compound & system & method & remark & result \\
\hline
reactant complex for gas-phase abstraction from Ga(C$_2$H$_5$)$_3$ by OH to give Ga(CH$_3$CH)(C$_2$H$_5$)$_2$ and H$_2$O & multiplicity = 2 & ωB97X-D3(BJ) & - & C–H separation for the bond that undergoes scission in the reaction 1.10 Å; C-H Mayer bond order (bond broken by the reaction) 0.93; r(O–H) for the bond made in the reaction 3.12 Å; Mayer bond order of the new O–H bond made by the reaction 0.00 \\
gas-phase CuCl + CH$_4$ → CuH(CH$_3$)Cl oxidative addition transition state & S = 1 pathway & ωB97X-D3(BJ) & - & breaking C–H bond length 1.74 Å; breaking-bond C-H MBO 0.17; interatomic distance R(Cu-C) of the incipient bond 2.79 Å; Mayer bond order of the developing copper–carbon bond 0.21; interatomic distance R(Cu-H) of the incipient bond 1.53 Å; Mayer bond order of the developing copper–hydrogen bond 0.83 \\
gaseous CHBr & name: bromomethylene & ωB97X-D3(BJ) & a ground state's spin is unsure & C–H distance 1.106 Å; C–Br distance 1.840 Å; angle between the C–Br and C–H bonds 104 ° \\
gas-phase abstraction Ni(EtCp)2 + H → Ni(cyclo[C(CHCH3)CHCHCHCH])(EtCp) + H2 & - & ωB97X-D3(BJ) & - & C–H bond distance (reacting bond, first reactant) 1.10 Å; first-reactant Mayer bond order for the C–H bond that undergoes reaction 0.94; atomic charge of Ni in the first reactant from Hirshfeld population analysis 0.22 e; Hirshfeld atomic charge of the carbon at the reaction centre in the first reactant -0.07 e \\
the transition state of the gas-phase abstraction Ta((CH3)3CN)(N(CH3)2)3 + H → Ta((CH3)3CN)(CH3NCH2)(N(CH3)2)2 + H2 & doublet path & ωB97X-D3(BJ) & - & breaking C–H bond length 1.26 Å; breaking-bond C-H MBO 0.62; interatomic distance of the nascent H-H bond 1.07 Å; forming-bond H-H bond order (Mayer) 0.34 \\
gaseous CH3C(NH)NH2 & - & PBE0-D3(BJ) & - & C-H bond length 1.09 Å; C-C distance 1.50 Å; smallest C-N internuclear separation 1.270 Å; largest C-N bond distance 1.37 Å; smallest N-H internuclear separation 1.000 Å; largest N-H bond distance 1.01 Å \\
the reactant complex of the gas-phase abstraction Ga(C2H5)3 + H → Ga(CH3CH)(C2H5)2 + H2 & doublet & ωB97X-D3(BJ) & - & C–H separation for the bond that undergoes scission in the reaction 1.10 Å; C-H Mayer bond order (bond broken by the reaction) 0.94; internuclear distance R(H–H) of the bond created by the reaction 2.88 Å; bond order (Mayer) of the H-H bond created by the reaction 0.00 \\
gaseous CH2CHI & - & PBE0-D3(BJ) & - & C-H bond length 1.08 Å; C-C distance 1.32 Å; C-I bond length 2.08 Å \\
transition state of the gas-phase abstraction Ir(MeCp)(chd) + CH3 → Ir(cyclo[C(CH2)CHCHCHCH])(chd) + CH4 & doublet path; chd: 1,3-cyclohexadiene & ωB97X-D3(BJ) & - & breaking C–H bond length 1.30 Å; breaking-bond C-H MBO 0.56; interatomic distance R(C-H) of the incipient bond 1.39 Å; Mayer bond order of the developing carbon–hydrogen bond 0.50 \\
gaseous CH2I⁻ & singlet, anion of: iodomethyl radical & ωB97X-D3(BJ) & - & r(C-H) (center to ligand) 1.106 Å; C–I distance 2.252 Å; H-C-H bond angle 104 °; angle between the C–H and C–I bonds 98 ° \\
gas-phase abstraction Ru(cymene)(tmm) + H → Ru(cyclo[C(CH(CH2)(CH3))CHCHC(CH3)CHCH])(tmm) + H2 & cymene: p-cymene, tmm: trimethylenemethane & ωB97X-D3(BJ) & - & C–H bond distance (reacting bond, first reactant) 1.10 Å; first-reactant Mayer bond order for the C–H bond that undergoes reaction 0.97; atomic charge of Ru in the first reactant from Hirshfeld population analysis 0.34 e; Hirshfeld atomic charge of the carbon at the reaction centre in the first reactant -0.12 e \\
reactant complex of the gas-phase abstraction Ru(CH2CHCHCH2)(PhEt) + Cl → Ru(cyclo[C(CHCH3)CHCHCHCHCH])(CH2CHCHCH2) + HCl & doublet; PhEt: ethylbenzene & ωB97X-D3(BJ) & - & C–H separation for the bond that undergoes scission in the reaction 1.10 Å; C-H Mayer bond order (bond broken by the reaction) 0.93; r(Cl–H) for the bond made in the reaction 3.05 Å; Mayer bond order of the new Cl–H bond made by the reaction 0.00 \\
the transition state of the gas-phase oxidative addition MoCp2 + CH4 → MoH(CH3)Cp2 & triplet path & ωB97X-D3(BJ) & - & breaking C–H bond length 1.42 Å; breaking-bond C-H MBO 0.39; interatomic distance R(Mo-C) of the incipient bond 2.27 Å; Mayer bond order of the developing molybdenum–carbon bond 0.65; interatomic distance R(Mo-H) of the incipient bond 1.69 Å; Mayer bond order of the developing molybdenum–hydrogen bond 0.57 \\
transition state for the gas-phase abstraction reaction Al(CH$_3$)$_3$ + OH → Al(CH$_2$)(CH$_3$)$_2$ + H$_2$O & reaction path with spin multiplicity 2 & ωB97X-D3(BJ) & - & breaking C–H bond length 1.44 Å; breaking-bond C-H MBO 0.44; interatomic distance R(O-H) of the incipient bond 1.22 Å; Mayer bond order of the developing oxygen–hydrogen bond 0.46 \\
gaseous CH3CHCHC(CH3)O & - & PBE0-D3(BJ) & - & C-H bond length 1.09 Å; minimum C-C distance 1.330 Å; r$_{max}$(C–C) 1.51 Å; C-O bond length 1.21 Å \\
bimolecular gas-phase abstraction [Ni(dmap)2] + H → [Ni(CH$_3$N(CH$_2$)CH$_2$CH(CH$_3$)O)(dmap)] + H$_2$ & dmap: 1-dimethylamino-2-propoxide & ωB97X-D3(BJ) & - & C–H bond distance (reacting bond, first reactant) 1.10 Å; first-reactant Mayer bond order for the C–H bond that undergoes reaction 0.96; atomic charge of Ni in the first reactant from Hirshfeld population analysis 0.17 e; Hirshfeld atomic charge of the carbon at the reaction centre in the first reactant -0.05 e \\